Computed values

* LaO2 [Fm-3m, #225]: SevenNet-l3i5 (machine-learned potential) volume 15.9 Å³ per atom
* Lu2SnO [P4/nmm]: PBEsol volume 20.1 Å³ per atom
* TaFePd4 [Cmmm, #65]: MACE-MPA-0 (machine-learned potential) volume 15.1 Å³ per atom
* GeH3Cl [Cmc21], at 4 GPa: rev-vdW-DF2 volume 12.6 Å³ per atom
* Ag2CuAl5 [Cmmm, #65], biaxial ε∥ = -1.5%, (010) plane: r2SCAN volume 15.3 Å³ per atom
* AlVNb2O8 [Cm, #8], FM state: r2SCAN volume 12.3 Å³ per atom
* CuAuSn [I4/mmm, #139]: HSE06 volume 18.3 Å³ per atom
* Nb2WSi3C6 [P3m1, #156], -1% uniaxial strain parallel to [1-100]: PET-OMAD-S (machine-learned potential) volume 11.9 Å³ per atom
* AgAuBr4 [C2/m, #12]: r2SCAN+D3(BJ) volume 30.0 Å³ per atom
* CH8N4O4Te [P-1], -2% biaxial strain in the (100) plane: r2SCAN+D3(BJ) volume 9.1 Å³ per atom
* CuScSeTe [R3m, #160], -3% uniaxial strain parallel to [11-20]: r2SCAN volume 26.9 Å³ per atom
* BaMn2PSb [I4mm]: MACE-MPA-0 (machine-learned potential) volume 21.3 Å³ per atom